formula & symmetry & functional & result \\
\hline
InCuBaS₃ & Cmcm & HSE & theoretical smallest valence-to-conduction band separation at the same k-point 1.50 eV; theoretical electronic band gap Eg with SOC included 1.49 eV \\
TaHfYO₆ & P2₁/c & HSE & theoretical smallest valence-to-conduction band separation at the same k-point 5.99 eV \\
AlRbCl₄ & Pnma & HSE & theoretical smallest valence-to-conduction band separation at the same k-point 6.86 eV \\
SnSO₄ & Pnma & HSE & theoretical smallest valence-to-conduction band separation at the same k-point 5.49 eV \\
AlBeMgLiTe₄ & I4̄ & HSE & theoretical smallest valence-to-conduction band separation at the same k-point 2.98 eV; theoretical electronic band gap Eg with SOC included 2.71 eV \\
Nb₃KCl₈ & P3m1 & HSE & theoretical smallest valence-to-conduction band separation at the same k-point 1.77 eV \\
SnLi₂I₄ & R3̄m & r2SCAN+rVV10 & theoretical smallest valence-to-conduction band separation at the same k-point 2.30 eV; theoretical electronic band gap Eg with SOC included 2.07 eV \\
CdLi₂SiTe₂S₂ & C2 & HSE & theoretical smallest valence-to-conduction band separation at the same k-point 2.71 eV; theoretical electronic band gap Eg with SOC included 2.56 eV \\